Simulation summary

* chalcopyrite CdSnAs2 (I-42d): r2SCAN meta-GGA V/N 28.4 A^3/atom